First-principles data

AcScO3 in R-3c, neutral Ac vacancy, 40-atom cell; r2SCAN+D3(BJ)-ATM; total spin magnetic moment of the cell: 3 μB; maximum local spin moment: 0.225 μB
HfZr2N in Immm, (0 1 0) surface plane, 6.6 Å thick layer; r²SCAN; surface energy γ: 1.81 J/m^2
UBN in Cmcm, (100) surface, 3.5 Å film; optPBE-vdW; electron work function: 3.40 eV
YRh2Sn in I4/mmm, Ga at the Sn position (Ga_Sn), substitution level 1/8; r²SCAN; cell length a: 4.492 angstrom; unit cell dimension c: 7.066 angstrom; ⟨d⟩ from the doped site to its 14 NNs: 3.017 angstrom; per-atom volume change ΔV/V0: -0.968 %
Ti6Ga2As in P-62m; MACE-MPA-0 (machine-learned potential); K0: 128 GPa
La2PdO2 in I4/mmm; GGA-PBEsol; volume per atom: 19.9 A^3/atom
BaAg2Al2 in I4/mmm, (1 0 0) surface plane, 6.7 Å thick layer; LDA; DOS within ~0.2 eV of EF: 0.421 states/eV per atom
A15 Ta3Au, Ti at the Au position (Ti_Au), substitution level 1/8; v2-sregTM; DOS within ~0.4 eV of EF: 1.019 states/eV per atom
Pd4Cu3In2 in C2/m, (0 1 0) surface plane, 8.1 Å thick layer; r²SCAN; ⟨dNN⟩: 2.626 angstrom; separation of the film's two opposite outermost atomic planes: 6.357 angstrom; minimum atomic pair distance r_min: 2.501 angstrom
MgYAuAg in F-43m, (1 1 0) surface plane, 4.9 Å thick layer; GGA-PBEsol; DOS within ~0.2 eV of EF: 0.935 states/eV per atom
Ca2Pd3Si in R-3m, neutral Ca-on-Pd antisite, 24-atom cell; WC; DOS within ~0.4 eV of EF: 0.420 states/eV per atom
Zr3Fe2Ir in P4/mmm; PET-OMat-S (machine-learned potential); wavenumber of the lowest-lying optical phonon at the Brillouin zone centre (negative if imaginary): 66.86 cm-1